Computed values

[PBEsol] PtPdSi [I-4m2]: lattice parameter a = 4.022 Å, cell length c = 5.625 Å
[r2SCAN+D3(BJ)] Sn4S7Te [P3m1], Al at the Sn position (site 4 of 4), 6.25% Al: lattice parameter a = 3.687 Å, cell length c = 23.94 Å, average distance from the dopant site to its 6 nearest neighbors = 2.475 Å, relative variation of the volume per atom = -2.393 %
[SevenNet-l3i5 (machine-learned potential)] ruthenium iridium oxide RuIr3O8 [Cmmm]: average volume per atom = 11.0 Å³ per atom
[PBEsol] GeSb2Se4 [R-3m], (11-20) surface, 3.9 Å film: valence band maximum below the vacuum level = 5.23 eV
[LDA] WSSe [P-3m1], nanosheet, 2 layers: cleavage energy = 0.21 J m-2
[PBEsol] Mg2ZnO3 [P-6m2], Au substituting for Mg (site 3 of 3), 1 in 16: total spin moment per cell = 1 Bohr magnetons, highest spin moment of any atom = 0.424 Bohr magnetons
[PBEsol] tetragonal TiBaO3 [P4mm], neutral Ti-on-Ba antisite defect, 40-atom cell, from the pure elements (remark: doubtful: it includes the strain energy of another functional's geometry): E_form = 2.48 eV
[PET-OMat-S (machine-learned potential)] lanthanum aluminum iron oxide La4Al3FeO12 [Im-3m]: Hill-averaged shear modulus GH = 117.0 GPa, Hill-averaged Young's modulus = 288.1 GPa, highest Γ-point phonon frequency of the simulation cell = 726.0 cm^-1, mixing energy relative to LaAlO3 and LaFeO3 in the Pm-3m structure = -8.928 meV/atom, Poisson's ratio (Voigt–Reuss–Hill average) = 0.231, speed of sound (longitudinal, polycrystalline) = 7.127 km s⁻¹